Computed values

When the gas-phase reaction ReCp(CO)2(NMe3) → ReCp(CO)2 + NMe3 is calculated with PBE0-D3(BJ), the r(Re-N), leaving ligand, reactant geometry is 2.239 Å, the cumulative Wiberg-Mayer bond order of the leaving ligand to the remaining fragment is 0.39, the relaxed stretching force constant of the bond being broken is 149 N/m, the q$_{Bader}$(leaving ligand) in the reactant is 0.13 e and the vertical bond dissociation energy, electronic energy only is 196 kJ/mol.